{"formula": "intermetallic Pd2Ni3", "sg": "C2/m", "case": "antiferromagnetic order between adjacent (010) planes", "xc": "DFT-PBE", "magnetic moment [Bohr magnetons per atom]": 0.00}
{"formula": "InTlSe2 (indium thallium selenide)", "sg": "I4/mcm", "xc": "DFT (LDA)", "ΔEf [eV per atom]": -0.18}
{"formula": "hexagonal erbium disilicide", "case": "under uniaxial strain of +1% in the [0001] direction", "xc": "DFT-PBEsol", "uniaxial tensile stress (negative in compression) [GPa]": 0.430}
{"formula": "Mo1 O8 Ru1 Ti1 W1", "sg": "Pm", "case": "cell parameters taken from HfMoWTiO8", "xc": "DFT-PBEsol", "nearest-neighbor distance averaged over all atoms [Å]": 1.950, "average distance from the Ru site to its 6 nearest neighbors [Å]": 2.052}
{"formula": "TlAgNiF4 (thallium silver nickel fluoride)", "sg": "I4mm", "xc": "DFT-PBE", "theoretical energy gap [eV]": 0.78}
{"formula": "ordered MgCuSi0.5Ge0.5O4", "sg": "Imm2", "case": "under biaxial strain of +3.6% in the (100) plane", "xc": "DFT-PBEsol", "magnetic moment [Bohr magnetons per atom]": 0.14}
{"formula": "YCd2InO5 (yttrium cadmium indium oxide)", "sg": "P63/mmc", "xc": "SevenNet-0 (machine-learned potential)", "incompressibility [GPa]": 117}
{"formula": "intermetallic AuPdSn2", "sg": "P-31m", "xc": "WC", "remark": "doubtful", "D(E) averaged from about 0.4 eV below to about 0.4 eV above EF [states/eV per atom]": 0.365}